Simulation summary

r²SCAN+rVV10 predicts that a (211)-oriented L12 trinickel silicide surface (nonmagnetic calculation) has a work function of 4.86 eV.
r2SCAN meta-GGA predicts that Sr4In2N in I41/amd has an average volume per atom of 30.1 Å³/atom.
r2SCAN meta-GGA gives ZrCuNaS3 in Pnma, orthorhombic a net magnetic moment μ of 0.00 μB per atom.
r²SCAN+rVV10 predicts that hafnium oxide (HfO2) in Pca2_1, orthorhombic has a theoretical band-gap energy of 4.94 eV. Experimentally, HfO2 (amorphous) has a band gap of 5.7 eV (electron energy loss spectroscopy).